Simulation summary

According to r²SCAN, the (10-1) surface of CsBC2F8 (P21/m) has a specific surface energy of 0.08 J/m2. According to r²SCAN+rVV10, TiSe2 (No. 166) (non-spin-polarized) has a density ρ of 5.01 g cm⁻³, a cohesive energy of 4.73 eV atom⁻¹ and an electronic DOS g(E_F) of 0.182 per eV per atom. Experiment gives TiSe2 (P-3m1) a cohesive energy of 4.49 eV per atom (heats of formation). Experiment gives TiSe2 (hexagonal, P-3m1) a density of 5.26 g/cm³.